DFT results

tetragonal TiSrN2 (P4/nmm, #129) / r2SCAN+rVV10 / crystal density: 4.72 g/cc / decomposition energy (negative if stable): -131 meV/atom / atomisation energy per atom: 5.78 eV/atom
Na2HgGeTe4 (I-4) / r2SCAN meta-GGA / crystal density: 4.74 g/cc / decomposition energy (negative if stable): 48 meV/atom / atomisation energy per atom: 2.45 eV/atom
tetragonal Cd2HgMgTe4 (I-42m, #121) / r2SCAN+rVV10 / crystal density: 5.81 g/cc / decomposition energy (negative if stable): 7 meV/atom / atomisation energy per atom: 2.45 eV/atom
tetragonal Al16Pd3Y4 (P4/mmm, #123) / DFT (PBEsol) / crystal density: 4.41 g/cc / decomposition energy (negative if stable): 24 meV/atom / Fermi-level density of states: 0.21 per eV per atom